Computed values

1. amorphous In-Ga-Zn oxide (In:Ga:Zn = 2:3:1), O atom (bonded to 1 In and 2 Ga; 3.12 Å from the defect) at interstitial H (charge +1; as a hydroxyl; nearest metals Ga at 2.4 Å, Ga at 2.7 Å, Ga at 2.7 Å, Ga at 3.4 Å and In at 3.5 Å): r2SCAN (remark: such values missed their lab check; a learned potential made the glass; the sign means little, as η is near 1) quadrupole coupling C_Q of ¹⁷O 3.62 MHz, field-gradient asymmetry η 0.90
2. wurtzite AlN, (H_i + Be_Al) complex, spin magnetic moments of 1 and 0 μB in charge states -1 and -2, respectively: r2SCAN + one-dimensional multiphonon theory with HSE06 coupling (remark: one charge is never the lowest (negative U); the pair isn't bound at some charges; such values missed their lab check badly, and real capture can be far faster) direct multiphonon capture cross-section at 300 K (electron capture at charge -1) 5e-18 cm²
3. second transition state in the aqueous cleavage of the Ga-O bond of GaCl2(H2O)-OGa(OH)2(H2O) (a cluster model of Ga2O3) by H2O2 (keeping its O-O bond), 3 further explicit waters, etchant at 1 mol/L, a path on which the metal first binds the new group; at this point: Ga-O breaks: ωB97M-V/SMD//B3LYP-D4 Ga-O Wiberg bond order (bond to the leaving group) 0.15, intrinsic atomic orbital charge on the central Ga 1.03 e, intrinsic atomic orbital charge on the leaving O -0.83 e
4. amorphous InGaZnO4, reaction In-O + H2 → In-H + H-O of one molecule with one In-O bond, at one 2.19 Å bond picked as typical, with the attacked In bonded to 6 O, and the leaving O to 4 In at angles of 108°, 112° and 139° to the bond: PBE0-D3(BJ) on r2SCAN+rVV10 geometries (remark: barely checked against measurements; a learned potential made the glass; other bonds change too; probably about 0.2 eV too low, to judge by coupled cluster on molecules; the search is unsure in glasses with a metal; reducing the cations instead may be far more favourable) transition-state energy (relative to the free gas and the empty glass) 1.63 eV, activation barrier (from the molecule's lowest state beside the bond) 0.97 eV
5. gaseous Mg2(C9H20NSi)4 in the saturated vapor over solid Mg2(C9H20NSi)4 (C9H20NSi has SMILES C[Si](C)(C)[N-]C1CCCCC1), molecular solid crystallizing in P-1, primitive cell containing 1 formula unit: r2SCAN+rVV10//rev-vdW-DF2 (remark: the same calculation in rev-vdW-DF2 missed its lab check on differences between like compounds; melting and decomposition are ignored; a very soft mode may overstate the entropy and pressure) mole fraction (at the temperature where the vapor pressure is 1 Torr) 0.020
6. zinc-blende GaAs in F-43m, cubic, point defect Ag_i, charge +1, atom: Ga with 4 As at 2.40 to 2.54 Å and 1 Ag at 2.62 Å, 2.6 Å from the defect: r2SCAN ΔSCF (remark: such values missed their lab check, which had only other elements; one k-point can split like atoms by about 0.3 eV) core-level Ga 2p binding-energy shift (relative to the perfect crystal) 0.41 eV, initial-state part of the Ga 2p shift (relative to the perfect crystal) 0.46 eV, final-state (screening) part of the Ga 2p shift (relative to the perfect crystal) -0.05 eV
7. hexagonal BN, (v_B + O_N) complex, at the measured lattice, charge -1, spin 1/2, about C2v symmetry, nucleus: O with 2 B at 1.36 to 1.37 Å, part of the defect, 2.71 Å from the atom with the most spin: HSE06 isotropic ¹⁷O hyperfine coupling a 6.73 MHz, axial ¹⁷O hyperfine coupling b (A∥ = a + 2b) 0.27 MHz, quadrupole coupling eQVzz/h of ¹⁷O 5.91 MHz, field-gradient asymmetry η 0.87, net spin on the atom (in its Voronoi cell) 0.000 electrons, net s spin on the atom (in its PAW sphere) -0.001 electrons
8. a-SiO2 terminated by OH at an areal density of 4.1 nm⁻², band of the O-H stretch of OH bonded to Si (one mode per cell) at the reacting site after the step (O)2Hf(NEtMe)2* + H2O → (O)2Hf(NEtMe)(OH)* + HNEtMe (earlier: Hf(NEtMe)4 binds at O-H and loses NEtMe as HNEtMe, then the grafted group loses NEtMe as HNEtMe to another O-H), supercell cross-section 1.5 nm²: r2SCAN+rVV10 (remark: one small patch, and a learned potential made the glass; the product may have lower forms) mean length of the stretching bonds 0.962 Å, Cartesian force constant between the bond's two atoms (along the bond) 49.2 eV/Å²
9. hexagonal Ti2AlC in P63/mmc, hexagonal, point defect W_Al: r2SCAN (remark: not checked against measurements) solution energy (against bulk W and bulk Al) 2.51 eV
10. NbSi2 in P6222, free-standing 0.87 nm diameter [0001] nanowire, 27 atoms per repeat, as Nb9Si18: PBEsol on rescaled r2SCAN geometries (remark: not checked against measurements; partly reconstructed from the ideal cut) excess energy over the bulk crystal (0 K) 0.996 eV/atom, excess energy per nominal surface area (0 K) 2.40 J/m²
11. Al2O3/As-terminated GaAs(001), As atom (bonded to 1 Al at 2.33 Å and 2 Ga at 2.38 to 2.41 Å; 3.8 Å from the defect's centre; 1.1 Å into the GaAs from the interface) at an As dangling bond (backed by two Ga) (charge -1; 0.5 Å into the GaAs from the interface) in a stack: r2SCAN ΔSCF on HSE06 geometries (remark: atoms' shifts narrowly missed their lab check; one small model of the interface) core-level As 3d binding-energy shift (relative to the same atom without the defect) -0.30 eV
12. cubic ScAl in Pm-3m, cubic, point defect In_Al: r2SCAN (remark: not checked against measurements) solution energy (against bulk In and bulk Al) 0.11 eV
13. polar orthorhombic (Pca21) HfO2 with Mg on 3.12% of the cation sites and Nb on 6.25% of the cation sites, stress-free, one quasi-random Hf29Nb2MgO64 cell, uniform polarization reversal with oxygen crossing the cation planes, through Pbcm: r2SCAN+rVV10 mean travel of the anions relative to the cations 0.693 Å, effective charge of an anion over its travel -2.03 e
14. ruthenium substituting for silicon at the (211) twin boundary in C11b MoSi2, solute concentration at the boundary of 1 atom/0.85 nm²: r2SCAN (remark: not checked against measurements; may not be fully relaxed; the solute relaxes over 1 Å off that site) segregation energy from a substitutional site in bulk MoSi2 (negative if bound) (most stable site) -2.83 eV
15. amorphous In-Ga-Zn oxide (In:Ga:Zn = 2:1:2), In atom (bonded to 5 O; 3.04 Å from the defect) at interstitial H (charge -1; as a hydroxyl; nearest metals Zn at 2.4 Å, In at 2.5 Å, Zn at 2.6 Å, Zn at 3.0 Å and In at 3.0 Å): r2SCAN (remark: not checked against measurements; a learned potential made the glass; it may ionize in a larger cell; metals trap two of the electrons, and in HSE06 such forms are almost never as stable as charge +1; includes a lasting rearrangement of the glass; without the cell's charged background, about 0.2 eV higher per unit of positive charge; with the core hole its sign may differ) initial-state In 1s binding-energy shift (relative to its element's mean in the defect-free film) -0.17 eV, initial-state In 1s binding-energy shift (relative to the same atom without the defect) 0.05 eV
16. H–Si(100)(2×1) with one Si–H bond per dimer atom, band of the bend of CH bonded to two C and Hf (the 5th highest in wavenumber of 6 such; 6 modes per cell) at the reacting site after the step Si-H* + Hf(MeCp)2Me(OMe) → Si-Hf(MeCp)2(OMe)* + CH4, supercell cross-section 1.2 nm²: PBEsol (remark: not checked against measurements; the product may have lower forms; rough, from few k-points) infrared intensity (per cell, summed over both in-plane directions) 340 km/mol
17. TiN(111), with a full layer of O in the places of the next N, band of the skeletal bend at Ti bonded to three N and three O (mixed with the motion of the slab's own bonds; 5 modes per cell), 0.9 nm² cell: r2SCAN+rVV10 (remark: an idealized termination; less sure, as it couples to atoms that were held) share of the named motion in the band 72 %
18. Ni_W-V_S defect pair in a free-standing 2H-WS2 monolayer: r2SCAN+rVV10 (remark: not checked against measurements) formation energy when neutral (from fcc Ni, bcc W and α-S) 5.74 eV
19. TiN(001)/a-Al2O3/TiN(001) stack with 5.2 extra O atoms per nm², O vacancy (2.1 Å into the amorphous Al2O3 from the electrode's outer plane; nearest its centre are O at 2.0 Å, Al at 2.1 Å and Ti at 2.3 Å) in a stack: PBEsol on r2SCAN geometries (remark: atoms' shifts narrowly missed their lab check; one small model of the interface; the stack has a lower, rebuilt form) initial-state O 1s binding-energy shift caused by the defect (mean over 2 atoms 3.1 Å from the defect's centre, the lower in value of 2 sorts there) 0.11 eV, initial-state O 1s binding-energy shift caused by the defect (one atom 3.1 Å from the defect's centre, the higher in value of 2 sorts there) 0.35 eV, initial-state N 1s binding-energy shift caused by the defect (one atom 3.1 Å from the defect's centre) 0.18 eV, initial-state O 1s binding-energy shift caused by the defect (one atom 3.2 Å from the defect's centre, the lower in value of 2 sorts there) 0.05 eV, initial-state O 1s binding-energy shift caused by the defect (one atom 3.2 Å from the defect's centre, the higher in value of 2 sorts there) 0.37 eV, initial-state Ti 2p binding-energy shift caused by the defect (one atom 3.2 Å from the defect's centre) 0.50 eV
20. aqueous HF/HCl etching of the Si–O bond of Si(OH)3-OB(OH)2 (borosilicate glass cluster model), associative route in 1 M pre-associated etchant with 3 extra explicit solvent waters: LC-ωPBE-D3(BJ)/SMD//B3LYP-D4 (remark: this method missed its lab check; the change with temperature is unreliable) log10 of the Eyring rate per bond in s⁻¹ (80 °C, 1 mol/L of preassociated etchant) 2.8
21. Ga2O3 in the amorphous phase, Ga atom (bonded to 4 O; 3.83 Å from the defect) at an O vacancy holding one H (charge +1; as H on metal; the missing O was bonded to 3 Ga; nearest metals Ga at 1.7 Å, Ga at 1.9 Å, Ga at 2.3 Å, Ga at 3.0 Å and Ga at 3.7 Å): r2SCAN (remark: such values missed their lab check; a learned potential made the glass) quadrupole coupling C_Q of ⁷¹Ga -14.9 MHz, field-gradient asymmetry η 0.35
22. O vacancy with added N near the amorphous SiO2/amorphous InGaZnO4 interface (model 2), 1.3 Å deep in a-InGaZnO4, measured from interface 2: TASK (remark: one site in one model; a metastable level in HSE06; the glass itself may hold the carrier; includes a wider rearrangement of the stack; an unsure charge correction; the same calculation in HSE06 missed its lab check) transition level above valence band of amorphous InGaZnO4 (+5/+4) 0.93 eV
23. product complex of the gas-phase ligand exchange PtH2(MeCp)(CH3) + AlH3 → PtH3(MeCp) + AlH2(CH3), spin multiplicity 1: r2SCAN-D4//ωB97X-D3(BJ) (remark: not checked against measurements) enthalpy at 298 K relative to the separated reactants -128.3 kJ/mol
24. amorphous In-Zn oxide (In:Zn = 1:5), Zn atom (bonded to 3 O; to 4 O without the defect; 2.08 Å from the defect) at an O vacancy (charge 0; the missing O was bonded to 1 In and 3 Zn; nearest metals Zn at 1.7 Å, In at 1.8 Å, Zn at 2.1 Å, Zn at 2.2 Å and Zn at 3.2 Å): r2SCAN (remark: not checked against measurements; a learned potential made the glass; includes a lasting rearrangement of the glass; with the core hole its sign may differ) initial-state Zn 1s binding-energy shift (relative to its element's mean in the defect-free film) 0.92 eV, initial-state Zn 1s binding-energy shift (relative to the same atom without the defect) 0.86 eV
25. bilayer MoSSe along the AbA BcB → AbA CaC sliding path (bottom layer S-Mo-Se, top layer Se-Mo-S, read upward), -2% equibiaxial strain, bottom-up stacking notation, uppercase anions: LDA (remark: not checked against measurements) lattice constant (fixed at the lone layer's with this strain) 3.118 Å, change in the electrostatic potential step (vacuum above minus below) 78.6 mV, switchable 2D polarization (half the magnitude of the change in the vertical dipole per area) 0.348 pC/m, sliding barrier 15.38 meV per unit cell, sliding barrier per area 1.827 meV/Å², peak interlayer shear stress 518 MPa
26. gas-phase formation of W(CH3S)Br4 and HBr from WBr5 and CH3SH by protonolysis: PW6B95-D3(BJ)//ωB97X-D3(BJ) (remark: the same calculation in ωB97M-V missed its lab check on transition metals' reaction enthalpies; strong spin-orbit coupling is left out) reaction enthalpy at 298 K -25.2 kJ/mol
27. indium zinc oxide (amorphous, 5 In per 1 Zn), O atom (bonded to 3 In; 3.68 Å from the defect) at an O vacancy with one H 3.4 Å away (charge -1; as H on metal; the missing O was bonded to 3 In and 1 Zn; the metals nearest to the vacant site are In at 1.7 Å, In at 2.0 Å, In at 2.4 Å, In at 2.5 Å and Zn at 3.7 Å): r2SCAN (remark: not checked against measurements; a learned potential made the glass; the structure isn't a minimum in HSE06; it may ionize in a larger cell; metals trap two of the electrons, and in HSE06 such forms are almost never as stable as charge +1; without the cell's charged background, about 0.2 eV higher per unit of positive charge; with the core hole its sign may differ) initial-state O 1s binding-energy shift (relative to its element's mean in the defect-free film) -0.36 eV, initial-state O 1s binding-energy shift (relative to the same atom without the defect) 0.04 eV
28. amorphous InGaZnO_x (In/Ga/Zn molar ratio 1/1/2), O atom (of a hydroxyl; neighbours Zn at 2.04 Å (which has 4 O), Zn at 2.07 Å (4 O), In at 2.36 Å (5 O); H at 0.966 Å; 0.97 Å from the defect) at an O vacancy holding two H (charge +2; as one H on metal and a hydroxyl; the missing O was bonded to 1 In, 1 Ga and 2 Zn; nearest metals Zn at 2.0 Å, Zn at 2.0 Å, In at 2.2 Å, Ga at 2.4 Å and Zn at 3.4 Å): r2SCAN (remark: such values missed their lab check; a learned potential made the glass) quadrupole coupling C_Q of ¹⁷O -6.77 MHz, field-gradient asymmetry η 0.26
29. amorphous InGaZn4O7 with an amorphous HfO2 overlayer, O atom (bonded to 1 Si at 1.70 Å, 1 Ga at 1.99 Å and 1 In at 2.14 Å; bonded to the added Si; 3.3 Å into the amorphous InGaZn4O7 from the interface) at Si on Zn's site with added H (charge +3; 3.7 Å into the amorphous InGaZn4O7 from the interface) in a stack: PBEsol ΔSCF on HSE06 geometries (remark: atoms' shifts narrowly missed their lab check; one small model of the interface; includes a wider rearrangement of the stack) core-level O 1s binding-energy shift (relative to the same atom without the defect) 1.88 eV, initial-state part of the O 1s shift (relative to the same atom without the defect) 1.54 eV, final-state (screening) part of the O 1s shift (relative to the same atom without the defect) 0.34 eV
30. HfO2 in Pca21, As on O's site, on the 4a site with 3 Hf + 1 O neighbours at a mean 2.21 Å: G0W0 from r2SCAN + r2SCAN relaxation energies (remark: an unsure finite-size correction; the host's gap may be too narrow; not converged with the cell's size; not checked against measurements) transition level above valence band (+7/+5) 1.67 eV
31. polar Pca2₁ HfO2 with cation-site fractions of 6.25% La and 6.25% V, stress-free, Hf28La2V2O64 SQS supercell, one configuration: PBEsol (remark: not checked against measurements) lattice constant a 5.285 Å, lattice constant b 5.042 Å, lattice constant c 5.082 Å
32. bare In0.5Ga0.5As(110), O atom (bonded to Mo, and to Ga of the surface) of intact adsorbed MoO2Cl2, coverage 0.69 per nm²: r2SCAN on r2SCAN+rVV10 geometries (remark: the alloy is an ordered stand-in) Bader charge of O (ground state) -0.96 e